Computed values

DD-PBE0 on HSE06 geometries gives Li on Ga's site next to S on N's site in wurtzite GaN [P63mc] (charge +1, spin 1, about Cs symmetry, nucleus: Ga with 4 N at 1.94 to 1.95 Å, 3.53 Å from the atom with the most spin, mean of 2 alike) (remark: the sign means little, as η is near 1) a nuclear quadrupole coupling constant (NQCC) of gallium-69 of 1.99 MHz.
HSE06-D3(BJ)//r2SCAN+rVV10 gives the etch step I2(g) → I (on a further Si) + I (on a further Si), with the surface's Si-Si parted, and Si-H formed (the first reaction of I2 near the Si-Si back bond of (*Si)3SiI) on H-covered Si(111) with one adatom bound to each topmost Si (computational cell spanning 1.15 nm² in the surface plane) (remark: r2SCAN+rVV10 missed its lab check on barriers; another bond may react more easily) a barrier height ΔE‡ above the adsorbed pre-reaction complex of 1.12 eV, a transition-state energy relative to the separated reactants of 0.63 eV, a reverse activation energy of 0.51 eV and an overall energy barrier (largest rise from any state to a later one) of 1.12 eV.